{"compound": "O vacancy with added H and F near the interface of amorphous Al2O3 on β-Ga2O3(-201)", "system": "1.1 Å into the a-Al2O3 from interface 1", "method": "r²SCAN", "remark": "one site in one model; a lower structure may be missing; its depth differs with its charge; not checked against measurements", "binding energy (positive if bound) w.r.t. free H and F atoms, total charge +2 before and after [eV]": 9.54, "binding energy (positive if bound) relative to a free H atom and a free F atom (Fermi level at the VBM of β-Ga2O3) [eV]": 9.54, "binding energy (positive if bound) relative to a free H atom and a free F atom (Fermi level at mid-gap of β-Ga2O3) [eV]": 9.54}